[r2SCAN+rVV10] HfO2:Ca (Pca2₁, 3.12% cation-site substitution, 1.56% of O sites vacant for charge balance), (111) film at +3% biaxial strain, one quasi-random Hf31CaO63 cell, uniform polarization reversal through the tetragonal structure (remark: the tetragonal structure is no minimum here, so the path may pass by others): average anion displacement during polarization switching, measured against the cations = 0.445 Å, Z* of an anion averaged over its travel = -1.93 e
[r2SCAN+rVV10] a single W adatom on one layer of pseudomorphic Pt on Ru(0001) (remark: the added element's arrangement is assumed): energy change on exchange with a top-layer atom = -2.779 eV
[PBEsol] AlNi (#221), step along [1-10] on the (110) surface, unreconstructed, one layer high, from the vicinal (3 3 -1) surface with terraces 8.6 Å wide, lowest-energy edge termination in PBEsol at midway chemical potentials, whose least coordinated atom is Al with 7 neighbours, with 0.5 more Al atoms per period than the crystal and its terraces would have (remark: the same calculation in r2SCAN+rVV10 missed its lab check): step-edge formation energy per repeat (Δμ at the centre of the window between the elemental limits) = 481 meV, step energy per unit length at chemical potentials midway between the pure-element limits = 118.8 meV/Å, step energy per repeat unit under Ni-rich conditions (Δμ_Ni = 0 relative to elemental Ni) = 821 meV, step energy per repeat unit under Al-rich conditions (Δμ_Al = 0 relative to elemental Al) = 141 meV
[HSE06//r2SCAN+rVV10] Al2O3 (amorphous, OH-terminated, rearranged) with Cl substituted for OH at an areal density of 5.4 nm⁻², reaction OH(surface) + 1/2 Cl2(g) → Cl(surface) + 1/2 O2(g) + 1/2 H2(g), 1.11 nm² cell (remark: not checked against measurements; a rebuilt layer, which a real surface needn't reach; one patch of a glass that a learned potential made): mean reaction energy between zero coverage and this coverage = 1.61 eV